First-principles data

| crystal | symmetry | system | method | remark | result |
|---|---|---|---|---|---|
| individual Zr atom on a free-standing 1H-TaS2 membrane with a single-atom Ta vacancy | - | - | rev-vdW-DF2 | not checked against measurements; a trap on the path costs more to leave; leaving the opening costs more | through-plane migration barrier across the sheet from the landing site 0.02 eV |
| *HCN → *CH + *N on t-MoSi2(112) (tetragonal phase, Si-terminated) | - | - | harmonic transition-state theory on optB88-vdW//rev-vdW-DF2 | the same calculation in rev-vdW-DF2 missed its lab check on barriers; the surface itself rearranges | base-10 logarithm of the forward reaction rate constant in s⁻¹ at 200 °C 2.9; base-10 logarithm of the forward reaction rate constant in s⁻¹ at 300 °C 4.7; base-10 logarithm of the forward reaction rate constant in s⁻¹ at 400 °C 6.0; log10 of the site-normalized backward rate constant in s⁻¹ at unit coverages, 300 °C -3.8; log10 γ at 300 °C, γ = reaction probability per gas-surface collision -0.1 |
| Si2H6 on PF3-covered, Si-terminated CoSi2(111) (PF3 coverage 1.8 nm⁻²) | - | A = 1.12 nm² | rev-vdW-DF2 | this method missed its lab check on clean surfaces | energy of adsorption (negative = exothermic) -0.42 eV; change in adsorption energy relative to the clean surface (positive = weaker binding) -0.08 eV |
| chlorine-on-oxygen substitutional defect in amorphous indium-gallium-zinc oxide (In:Ga:Zn molar ratio of 1:1:2) | - | oxygen position formerly bound to zinc (1.97 Å) and indium (2.12, 2.17, 2.30 Å), electron chemical potential at the CBM, atomic references ½Cl2 and ½O2 | HSE06 | a learned potential made the glass; not checked against measurements; one site in one model; includes a lasting rearrangement of the glass | energy of formation for charge state +1 2.08 eV; energy of formation for charge state -1 2.10 eV |
| gas-phase dissociation BCl(NEtMe)⁺ → B(NEtMe) + Cl⁺ | - | - | ωB97M-V//ωB97X-D3(BJ) | not checked against measurements | 0 K dissociation energy 10.52 eV |
| a free-standing (100) film of 8 cation layers cut from α-PbO2-type (Pbcn) GeO2 | - | indexed on a 4.3 × 5.3 × 4.8 Å cell, bare | r2SCAN+rVV10 | the same calculation in HSE06 missed its lab check; the k-mesh can miss a band edge | ionisation energy I from bulk Ev (mean of top and bottom faces) 9.25 eV |
| gas-phase F⁺ formation via e⁻ + AuF → Au + F⁺ + 2e⁻ | - | - | r2SCAN-D4//ωB97X-D3(BJ) | not checked against measurements | thermochemical threshold Eth(0 K) 20.68 eV |
| gas-phase dissociative ionization e⁻ + GeMeI → GeMe⁺ + I + 2 e⁻ | - | - | r2SCAN-D4//ωB97X-D3(BJ) | not checked against measurements | thermochemical threshold Eth(0 K) 10.06 eV |
| β-silicon nitride | P63/m | Si interstitial (Si_i), spin magnetic moments of 1 and 0 μB in charge states +3 and +2, respectively, metastable in charge state +2 | DD-r2SCAN | such barriers missed their lab check, and real ones can be far lower | classical hole-capture energy barrier from the crossing of the configuration-coordinate curves, initial charge +2 0.02 eV; Marcus hole-capture barrier, q = +2 0.02 eV |
| Al0.83Sc0.17N (wurtzite), Lu content 16.7% of cation sites | - | unstressed, one Al32Sc8Lu8N48 SQS, uniform polarity inversion across the flat-layer hexagonal state | GGA-PBEsol | not checked against measurements | polarization switching barrier 90.1 meV per formula unit; reaction energy of polarization switching, E_final − E_initial, without dopant rearrangement -6.3 meV per formula unit; switched charge density along c divided by two (Ps) 108.2 μC/cm2 |
| free-standing rutile (P42/mnm) SnO2(100) slab with 6 cation layers | - | under -2% biaxial strain, clean surfaces | r2SCAN on r2SCAN+rVV10 geometries | not checked against measurements | surface energy γ (mean of both faces, relative to the equally strained crystal) 1.42 J m⁻²; energy relative to the bulk rutile (P42/mnm) phase without strain 461.7 meV per cation; energy of the equally strained crystal that it was cut from relative to the bulk rutile (P42/mnm) phase without strain 30.2 meV per cation; magnitude of the vacuum-level offset between the two faces 0.00 eV |
| amorphous In-Ga-Zn oxide (In:Ga:Zn = 4:1:1) | - | In atom (bonded to 5 O; 3.95 Å from the defect) at an O vacancy holding one H (charge +1; as H on metal; the missing O was bonded to 2 In and 1 Ga; nearest metals In at 2.0 Å, In at 2.2 Å, Ga at 2.9 Å, In at 3.3 Å and In at 3.9 Å) | r²SCAN | such values missed their lab check, which had only other elements; a learned potential made the glass; includes a lasting rearrangement of the glass | ¹¹⁵In NMR quadrupolar coupling parameter C_Q -195 MHz; EFG asymmetry parameter η 0.55 |
| hydrogen interstitial (H_i) in amorphous Ga-Zn oxide with Ga:Zn = 1:2 | - | simulation cell of 156 atoms, sample ID 2 | r2SCAN + transition-state theory | a learned potential made the glass; the activation energy is too high, to judge by measurements | activation energy of the defect diffusion coefficient, charge +1, 100–400 °C 1.42 eV; lg(D0 / cm² s⁻¹), charge state +1, Arrhenius fit over 100–400 °C -2.2 |
| surface dissociation step AlH(CH2CHCH2)* + * → Al(CH2CHCH2)* + H* on Al/Co-terminated CoAl(110) | - | - | harmonic transition-state theory on rev-vdW-DF2 | this method missed its lab check on barriers | base-10 logarithm of the forward reaction rate constant in s⁻¹ at 200 °C 13.0; base-10 logarithm of the forward reaction rate constant in s⁻¹ at 300 °C 13.0; base-10 logarithm of the forward reaction rate constant in s⁻¹ at 400 °C 13.0; log10 of the site-normalized backward rate constant in s⁻¹ at unit coverages, 300 °C 8.5 |
| amorphous In-Ga-Zn oxide (In:Ga:Zn = 3:1:2) | - | O atom (bonded to 3 In and 1 Zn at 1.96 to 2.18 Å), defect-free, quenched sample 1 | HSE06 on r2SCAN geometries | such values missed their lab check; a learned potential made the glass | C_Q(¹⁷O) 3.41 MHz |
| zinc-blende InP | F-43m | O on P's site, charge -1, no free-carrier scattering, 1e20 defects/cm³ | r2SCAN + T-matrix and Boltzmann transport | this method missed its lab check on dopants that give free carriers; the defect's scattering is probably a little low | average phonon-defect scattering rate at 0.5 THz due to force-constant changes only 0.094 ns⁻¹; average phonon-defect scattering rate at 1 THz due to force-constant changes only 2.7 ns⁻¹; average phonon-defect scattering rate at 1.5 THz due to force-constant changes only 66 ns⁻¹; average phonon-defect scattering rate at 2 THz due to force-constant changes only 63 ns⁻¹; average phonon-defect scattering rate at 3 THz due to force-constant changes only 43 ns⁻¹ |
| Si(NH2)F2-NH2 (silicon nitride cluster model) + OH⁻ in water at the first intermediate of Si-N cleavage | - | 3 further explicit waters, etchant at 1 mol/L, associative path; at this point: adduct | ωB97M-V/SMD//B3LYP-D4 | - | Wiberg bond index of the Si–N bond to the leaving group 0.72; IAO atomic charge at the Si centre 1.87 e; IAO-derived partial atomic charge on the N being displaced -1.01 e; Si-O Wiberg bond order (new bond) 0.69 |
| gaseous NFCl | - | name: chlorofluoronitrogen | CCSD(T)//ωB97X-D3(BJ) | not checked against measurements; a ground state's spin is unsure | adiabatic electron affinity (optimised anion fragmented but still loosely held together) 1.69 eV; vertical detachment energy of the anion (weakly bound fragments) 3.56 eV |
| amorphous In-Zn oxide (In:Zn = 1:2) | - | Zn atom (bonded to 4 O; 3.92 Å from the defect) at interstitial H (charge -1; as H on metal; nearest metals Zn at 1.7 Å, Zn at 1.8 Å, In at 2.1 Å, Zn at 3.1 Å and Zn at 3.7 Å) | r²SCAN | not checked against measurements; a learned potential made the glass; usually not the lowest form at this charge; without the cell's charged background, about 0.2 eV higher per unit of positive charge; with the core hole its sign may differ | initial-state zinc 1s core-electron binding energy minus its mean value in the film without defects -0.33 eV; ΔEB(Zn 1s, initial state) with respect to the same site in the defect-free cell -0.06 eV |
| initial complex formed between TiCl4 and CH3OH in the gas phase before protolytic cleavage to Ti(CH3O)Cl3 and HCl | - | singlet state | ωB97X-D3(BJ) | - | S − S(separated reactants) at 298 K and 1 bar -142.0 J/(mol K); Σq_Hirshfeld (atoms of reactant 1) -0.21 e |
| N2H4(ads) → 2 NH2(ads) on Rh(111) with 4.0 preadsorbed Cl atoms per nm² | - | A = 1.01 nm² | harmonic transition-state theory on rev-vdW-DF2 | this method missed its lab check on clean surfaces' barriers; any barrier to entering the layer is left out | log10(reaction probability per collision from the gas) at 300 °C, site blocking by the layer ignored 0.0 |
| oxygen interstitial (O_i) in amorphous In-Zn oxide with In:Zn = 2:1 | - | EF − E_CBM = 0, Δμ = 0 with respect to ½O2 | r²SCAN | a learned potential made the glass; not checked against measurements, and a related check on crystals missed | site-to-site variation (standard deviation) of ΔHf for the defect with charge 0 0.19 eV; site-to-site variation (standard deviation) of ΔHf for the defect with charge -2 0.21 eV |
| gas-phase dissociative electron attachment e⁻ + Ta(NtBu)(NEtMe)2 → Ta(NEtMe)2⁻ + NtBu | - | - | r2SCAN-D4//ωB97X-D3(BJ) | not checked against measurements; a ground state's spin is unsure | thermochemical threshold Eth(0 K) 5.83 eV |
| amorphous Ga-Zn oxide (Ga:Zn = 5:1) | - | H atom (of a hydroxyl; nearest O at 0.977 and 2.08 Å; its O has Ga at 1.95 Å (which has 4 O), Ga at 1.99 Å (5 O)) at interstitial H (charge +1; as a hydroxyl; nearest metals Ga at 2.5 Å, Ga at 2.5 Å, Zn at 2.6 Å, Zn at 2.9 Å and Ga at 3.1 Å) | LAK on r2SCAN geometries | such values missed their lab check, which had only other elements; a learned potential made the glass | ²H quadrupole coupling constant C_Q 0.260 MHz; EFG asymmetry parameter η 0.04 |